DFT results

Q: What does one-shot HSE06 on r²SCAN+rVV10 orbitals and geometries give for a free-standing (110) slab of polar orthorhombic (Pca21) ZrO2 with 8 cation layers (polar axis c, with 1 HCl taken up on each face per 37 Å² cell) (remark: this method missed its lab check; sensitive to the arrangement of H; the k-mesh can miss a band edge)?
A: The ionisation energy I from bulk Ev (mean of top and bottom faces) is 8.79 eV.

Q: What does HSE06 on r²SCAN+rVV10 geometries give for a free-standing (010) film of 6 cation layers cut from polar orthorhombic (Pca21) HfO2 (polar axis c, with 2 HF taken up on each face per 26 Å² cell) (remark: this method missed its lab check; sensitive to the arrangement of H; the k-mesh can miss a band edge)?
A: The ionisation energy I from bulk Ev (mean of top and bottom faces) is 8.73 eV.

Task: estimate the r²SCAN+rVV10 result for a free-standing (001) slab of monoclinic (P21/c) Hf0.5Zr0.5O2 with 4 cation layers (Hf and Zr in alternate planes, bare) (remark: not checked against measurements; the k-mesh can miss a band edge).
Answer: ionization potential (IP) at the face with the higher vacuum level 7.35 eV, ionisation potential referenced to the lower of the two faces' vacuum levels 7.31 eV, χ (face with higher E_vac) 3.38 eV, EEA on the low-vacuum-level side of the slab 3.33 eV and calculated electronic band gap (counting any surface states) 3.98 eV

Q: What does HSE06 on r²SCAN+rVV10 geometries give for a free-standing (100) film of 6 cation layers cut from cubic (fluorite, Fm-3m) CeO2 (with 2 H2O taken up on each face per 29 Å² cell) (remark: this method missed its lab check; sensitive to the arrangement of H; the k-mesh can miss a band edge)?
A: The ionisation energy I from bulk Ev (mean of top and bottom faces) is 7.00 eV.

Task: estimate the one-shot HSE06 on r²SCAN+rVV10 orbitals and geometries result for a free-standing (110) film of 12 cation layers cut from zinc blende (F-43m) AlN (indexed on a 4.4 × 4.4 × 4.4 Å cell, bare) (remark: this method missed its lab check; the k-mesh can miss a band edge).
Answer: ionisation energy I from bulk Ev (mean of top and bottom faces) 7.01 eV

Task: estimate the HSE06 on r²SCAN+rVV10 geometries result for a free-standing (100) film of 4 cation layers cut from body-centred tetragonal (P42/mnm) GaN (indexed on a 5.5 × 5.5 × 3.2 Å cell, bare) (remark: this method missed its lab check; the k-mesh can miss a band edge).
Answer: ionisation energy I from bulk Ev (mean of top and bottom faces) 6.32 eV

Task: estimate the one-shot HSE06 on r²SCAN+rVV10 orbitals and geometries result for a free-standing (-111) slab of monoclinic (P21/c) HfO2 with 6 cation layers (bare, doped with 1 Al for Hf and 1 F for O per 44 Å² cell, dopants in the middle layers) (remark: not checked against measurements; the k-mesh can miss a band edge).
Answer: ionization potential (IP) at the face with the higher vacuum level 7.63 eV, ionisation potential referenced to the lower of the two faces' vacuum levels 7.56 eV, χ (face with higher E_vac) 2.17 eV, EEA on the low-vacuum-level side of the slab 2.10 eV and calculated electronic band gap (counting any surface states) 5.46 eV

Q: What does r²SCAN+rVV10 give for brookite TiO2(001) (Pbca, free-standing slab, 7 cation layers) (indexed on a 9.2 × 5.4 × 5.1 Å cell, bare) (remark: not checked against measurements; the k-mesh can miss a band edge)?
A: The average ionization potential of the two surfaces is 7.53 eV, the E_vac − E_CBM averaged over both faces is 4.75 eV and the calculated electronic band gap (counting any surface states) is 2.78 eV.